When BaAu4Sn (space group C2/m) is calculated with r²SCAN, the plasma frequency ωp is 3.39 eV, the rms band velocity at the Fermi level is 5.21 ×10⁵ m/s, the electrical resistivity times electron MFP is 24.1 ×10⁻¹⁶ Ω m², the lowest free-carrier plasma energy is 3.10 eV, the maximum Drude plasma frequency is 3.65 eV and the product of bulk resistivity and mean free path (ρ0λ) along the optimal axis is 21.3 ×10⁻¹⁶ Ω m².
When Ti2PtZn2 (space group I4/mmm) is calculated with r²SCAN, the cell volume per atom is 15.1 Å3/atom.